MFM capacitor at V = 0 (film: Pca21 Hf0.5Zr0.5O2 (111), both electrodes: Ru (0001)), 6 cation planes thick, ordered alloy, hcp Ru strained to fit the film, abrupt single-domain model, polarization counted from cubic fluorite, with Ta in place of the metal of the electrode's first plane at its top interface, polarized away from the top interface, at the interface that the polarization points toward
functional: r2SCAN+rVV10
remark: not checked against measurements; an electrode reconstructed
areal density of contacts between hafnium in the film and ruthenium in the electrode: 13.3 per nm²
minimum distance between Hf in the film and Ru in the electrode: 2.95 Å
mean contact distance d(Hf_film–Ru_electrode): 3.26 Å